r2SCAN+rVV10 run on polar o-phase (Pca21) HfO2 (111) film with 5 layers of metal ions and vacuum on both sides, polarization axis c, lattice free to relax in plane, areas based on the as-cleaved geometry, adsorbate-free (remark: not checked against measurements) finished: mean cation–O bond length for 2-coordinate O on the negatively polarized surface = 1.98 Å, mean Bader charge q_B of oxygen with 2 cation neighbours at the negatively polarised face = -1.25 e, mean cation–O bond length for 3-coordinate O on the negatively polarized surface = 2.12 Å, mean Bader charge q_B of oxygen with 3 cation neighbours at the negatively polarised face = -1.33 e, mean cation–O bond length for 4-coordinate O on the negatively polarized surface = 2.18 Å, mean Bader charge q_B of oxygen with 4 cation neighbours at the negatively polarised face = -1.33 e
PBEsol ΔSCF on r2SCAN+rVV10 geometries run on clean (110)-oriented RuAl surface, N atom (bonded to C and N, and to Ru of the surface) of intact adsorbed benzotriazole, coverage 1.00 × 10¹⁴ cm⁻² (remark: not checked against measurements) finished: core-level N 1s binding-energy shift (relative to N bonded to N and C in gaseous benzotriazole, after adding the adsorbate-free surface's work function) = -0.96 eV
r2SCAN+rVV10 run on GaN (wurtzite), Sc content 25% of cation sites, unstressed, disorder represented by a single Ga36Sc12N48 quasirandom cell finished: density ρ = 5.366 g/cm^3, effective polar optical phonon frequency in the plane normal to c = 544 cm-1, effective polar phonon frequency parallel to c = 481 cm-1
RPBE//rev-vdW-DF2 run on CH3CH2O adsorbed on Ni(111) (remark: the same calculation in rev-vdW-DF2 missed its lab check) finished: formation energy E_f with respect to gaseous CH4, H2O and H2 = 2.03 eV